Compound	Space group	Case	Functional	Remark	Result
amorphous In-Ga-Zn oxide (In:Ga:Zn = 1:1:2)	-	O atom (bonded to 2 In and 2 Zn; 3.82 Å from the defect) at interstitial H (charge +1; as a hydroxyl; nearest metals Zn at 2.5 Å, Zn at 2.6 Å, Zn at 2.6 Å, Zn at 2.9 Å and Zn at 3.0 Å)	DFT-r2SCAN	not checked against measurements; a learned potential made the glass; includes a lasting rearrangement of the glass; without the cell's charged background, about 0.2 eV higher per unit of positive charge; with the core hole its sign may differ	initial-state O 1s binding-energy shift (relative to its element's mean in the defect-free film) 0.17 eV; initial-state O 1s binding-energy shift (relative to the same atom without the defect) 0.04 eV
the gas-phase dissociative electron attachment e⁻ + Fe(CO)2(NO) → Fe(CO)2 + NO⁻	-	-	PBE0-D3(BJ)//ωB97X-D3(BJ)	not checked against measurements; the double hybrid and the other functionals disagree	thermochemical threshold energy at 0 K 2.02 eV
monoclinic zirconium(IV) oxide	P2_1/c, no. 14	substitutional Al impurity at the Zr site (Al_Zr), charge -1	DFT-r2SCAN	-	distance from Al to O (the 4th nearest O) 2.05 Å; stretching force constant between Al and O (the 4th nearest O) -1.0 eV/Å²; distance from Al to O (the 5th nearest O) 2.07 Å; stretching force constant between Al and O (the 5th nearest O) -1.7 eV/Å²; distance from Al to O (the 6th nearest O) 2.10 Å; stretching force constant between Al and O (the 6th nearest O) -2.5 eV/Å²
Me-amd adlayer on Ru(10-11)	-	1.59 nm² cell, Me-amd: N,N'-dimethylacetamidinate	rev-vdW-DF2	at best metastable in rev-vdW-DF2; a forced packing, past saturation	work function (5.0 per nm²) 2.17 eV; mean Bader charge per adsorbate (5.0 per nm²) -0.49 e
α-aluminum(III) oxide	-	vacancy–C complex (Va_O–C_O), charge +1, spin 1/2, about C1 symmetry, nucleus: Al with 5 O at 1.88 to 2.02 Å and 1 C at 1.99 Å, 1.99 Å from the atom with the most spin	PBEsol on HSE06 geometries	the isotropic part lacks core polarization	isotropic ²⁷Al hyperfine coupling a 40.5 MHz; axial ²⁷Al hyperfine coupling b (A∥ = a + 2b) 5.64 MHz
the reactant complex of the gas-phase ligand exchange Ru(Me-amd)2(CO)2 + AlH3 → RuH(Me-amd)(CO)2 + AlH2(Me-amd)	-	singlet; Me-amd: N,N'-dimethylacetamidinate	PW6B95-D3(BJ)//ωB97X-D3(BJ)	not checked against measurements	enthalpy at 298 K relative to the separated reactants -119.6 kJ/mol
wurtzite Zn0.67Mg0.33O with tin substituted on 2.08% of cation sites and a compensating cation-vacancy concentration of 2.08% of cation sites	-	stress-free, one quasi-random Zn30Mg16SnO48 cell, lowest unconstrained path found for polarization reversal in 48 formula units	HSE06 on r²SCAN+rVV10 geometries	not checked against measurements	switching barrier 34.8 meV per formula unit
surface reaction MoOCl(ads) → MoCl(ads) + O(ads) on the Mo/N-terminated (001) plane of β-Mo2N	-	-	rev-vdW-DF2	this method puts whole depositions too far uphill	reaction energy (each species adsorbed separately) 1.27 eV